We ran SevenNet-l3i5+D3(BJ) (machine-learned potential) on Ba₂HfO₄ (space group I4/mmm) and found that its energy of formation is -3.3 eV/atom.

We ran r²SCAN on Ta₆In₅ (space group P6₃/mmc) (remark: doubtful: it includes the strain energy of another functional's geometry) and found that its energy of formation is 0.1 eV/atom.

When Ta2O5 (space group Pmmn) is calculated with r²SCAN (remark: doubtful: it includes the strain energy of another functional's geometry), the energy of formation is -3.1 eV/atom. In the lab, Ta2O5 (phase not stated) shows a formation enthalpy of -2091.6 kJ/mol (298 K).

We ran DFT-LDA on ordered SnS₁.₅Se₀.₅ (space group R3̄m) (remark: doubtful: it includes the strain energy of another functional's geometry) and found that its energy of formation is -0.5 eV/atom.

We ran GGA-PBEsol on Hf3Sb2S3 (space group P-62m) and found that its energy of formation is -1.0 eV/atom.

When ordered MgSn₀.₅Si₀.₅N₂ (space group I4̄) is calculated with PET-MAD-S 1.6 (machine-learned potential), the energy of formation is -0.9 eV/atom.

When a 2D sheet of ordered Zr₀.₅Ti₀.₅SeTe (space group Pm) (1L) is calculated with r²SCAN (remark: doubtful: it includes the strain energy of another functional's geometry), the energy of formation is -1.1 eV/atom.

We ran SevenNet-l3i5+D3(BJ) (machine-learned potential) on Zr₃Si₃N₈ (space group R3) and found that its energy of formation is -1.2 eV/atom.